Calculated properties

With HSE06-D3(BJ)//r2SCAN+rVV10 with a CCSD(T) cluster correction, we obtain for the etch step (*CH2)2(*O)SiF + H(g) → (*CH2)2SiF• + *OH (H• breaking the Si-O back bond, from the O side; CH2 in place of two of the site's O neighbours) on α-cristobalite SiO2(101) at a single-silanol coverage of 4.9 groups/nm² (1.63 nm² slab model) (remark: not checked against measurements) an adsorption energy E_ads before reaction (negative = exothermic) of -0.04 eV and a ΔE (separated reactants → product) of 1.37 eV.
With rev-vdW-DF2//r2SCAN+rVV10, we obtain for the reaction N-Zr(NH2)(NMe2)2* + NH3 → N-Zr(NH2)2(NMe2)* + HNMe2 (co-reactant's ligand exchange; following N-H* + Zr(NMe2)4 → N-Zr(NMe2)3* + HNMe2 and then N-Zr(NMe2)3* + NH3 → N-Zr(NH2)(NMe2)2* + HNMe2; the grafted Zr is bonded to one NH and one NH2 of the surface) on β-Si3N4(0001) slab with 6.0 NH2 and 6.0 NH surface sites per nm² (lateral cell size 1.50 nm²) (remark: not checked against measurements; includes a rearrangement of the surface) an adsorption energy E_ads of the reactant (negative = exothermic) of -0.52 eV.
With RPBE//r2SCAN+rVV10, we obtain for the reaction MoCl5 → MoCl4* + Cl* (dissociative adsorption) on Pd(111) clean surface (lateral cell area of 1.05 nm²) (remark: not checked against measurements; its electronic state is in doubt) an E_ads before reaction (negative = bound) of -0.94 eV, a reaction energy ΔE, separated reactants → product of -1.01 eV and a product energy referenced to the separated reactants, at the energetically preferred site found of -0.99 eV.
Calculations on the reaction SiCl4 → SiCl3* + Cl* (dissociative adsorption) on Ir(111) clean surface (lateral cell area of 1.02 nm²) with RPBE//r2SCAN+rVV10 (remark: not checked against measurements) yield an E_ads before reaction (negative = bound) of 0.79 eV, a reaction energy ΔE, separated reactants → product of -0.12 eV and a product energy referenced to the separated reactants, at the energetically preferred site found of -0.17 eV.
With ωB97M-V//r2SCAN+rVV10, we obtain for the ligand transfer F* + HI → I* + HF, which hands I to a top Al atom (originally bonded to 2 O and 2 F) on fluorinated α-Al2O3(0001) with 10.2 F/nm² (A = 1.37 nm² per surface cell) (remark: not checked against measurements; the starting site has a lower form) an E_ads before reaction (negative = bound) of -0.34 eV, a reaction energy from the separated reactants to the separated products of 0.24 eV, an E(adsorbed products) − E(separated reactants) of 0.06 eV and a desorption energy of the product molecule of 0.17 eV.
With r2SCAN+rVV10, we obtain for the etch step *HfBr + HBr(g) → *HfBr-Br + H (on 1 O), where Br is shared with Hf (HBr splitting its H-Br bond; once the site has reacted with 1 HBr) on pristine monoclinic HfO2(-111) (A = 1.31 nm² per surface cell) (remark: not checked against measurements) an E_ads before reaction (negative = bound) of -0.78 eV.
Calculations on the reaction Zn(C2H5)2(g) → ZnC2H5* + C2H5* (dissociative adsorption; ZnC2H5 goes to the As atom and C2H5 to the Al atom) at two bonded surface atoms (bare Al and bare As) on bare AlAs(110) (lateral cell size 1.36 nm²) with HSE06-D3(BJ)//r2SCAN+rVV10 (remark: not checked against measurements) yield an adsorption energy E_ads of the reactant (negative = exothermic) of -1.55 eV and a product energy relative to the isolated reactants of -1.99 eV.
With r2SCAN+rVV10, we obtain for the etch step CHF3(g) → CF2 (on 2 Si) + F (on 1 Si) + H (on 1 Si), with the surface's Si-Si parted (CHF3 breaking its C-F bond) on bare Si(111)-(2×2) with adatoms and rest atoms (A = 1.54 nm² per surface cell) (remark: not checked against measurements) an E_ads before reaction (negative = bound) of -0.28 eV and a ΔE_rxn (separated reactants → product) of -2.89 eV.
Calculations on the reaction HfCl4 → HfCl3* + Cl* (dissociative adsorption) on Ta(110) clean surface (lateral cell area of 1.23 nm²) with r2SCAN+rVV10 (remark: not checked against measurements) yield an E_ads before reaction (negative = bound) of -3.18 eV and a reaction energy ΔE, separated reactants → product of -3.66 eV.
With HSE06-D3(BJ)//r2SCAN+rVV10, we obtain for the reaction H(g) + F* → HF(g) (abstraction by a radical) at a surface C atom on otherwise hydrogen-terminated diamond(110) (neighbouring C atom carrying H, lateral cell area 1.07 nm²) (remark: not checked against measurements) an E_ads before reaction (negative = bound) of -0.03 eV, a reaction energy from separated reactants to separated products of -1.19 eV, a reaction energy excluding product desorption (separated reactants to adsorbed products) of -1.21 eV and a desorption energy E_des (gaseous product) of 0.02 eV.
With r2SCAN+rVV10, we obtain for the reaction Te(C2H5)2(g) → TeC2H5* + C2H5* (dissociative adsorption; TeC2H5 goes to the Sb atom and C2H5 to the Ga atom) at two bonded surface atoms (bare Ga and bare Sb) on clean GaSb (110) (lateral cell area of 1.58 nm²) (remark: not checked against measurements) an E_ads before reaction (negative = bound) of -1.37 eV, a reaction energy ΔE, separated reactants → product of -0.70 eV and a product energy referenced to the separated reactants, at the energetically preferred site found of -1.49 eV.
Calculations on the reaction PCl3(g) → PCl2* + Cl* (dissociative adsorption; PCl2 goes to the Ge adatom and Cl to the Ge rest atom) at an adatom and the nearest rest atom (bare Ge and bare Ge) on clean Ge(111)-2×2 with adatoms (1.66 nm² cell) with RPBE//r2SCAN+rVV10 (remark: not checked against measurements) yield an E_ads before reaction (negative = bound) of 0.27 eV and a reaction energy ΔE, separated reactants → product of -0.84 eV.
With RPBE//r2SCAN+rVV10, we obtain for the etch step CH3Cl(g) → CH3 (on 1 Al and 2 Ru) + Cl (on 2 Ru) (CH3Cl breaking its C-Cl bond) on bare RuAl(110) (1.00 nm² cell) (remark: not checked against measurements; its electronic state is in doubt; r2SCAN+rVV10's magnetism here may be an artefact) an E_ads before reaction (negative = bound) of -0.08 eV and a ΔE_rxn (separated reactants → product) of -1.20 eV.
Calculations on the reaction InCH3(g) + H* → InH(CH3)* (insertion in a surface bond) at a surface N atom on GaN(000-1):H (θ_H = 0.75 ML, cell area 1.05 nm²) with HSE06-D3(BJ)//r2SCAN+rVV10 (remark: not checked against measurements) yield an E_ads before reaction (negative = bound) of -1.38 eV and a reaction energy ΔE, separated reactants → product of -0.99 eV.